Simulation summary

## ordered Sr0.5Ca0.5I2 (space group P2/m)
r²SCAN+U, scaled to measurement results
photoluminescence (PL) emission energy of divalent manganese from r2SCAN with a Hubbard U correction: 1.97 eV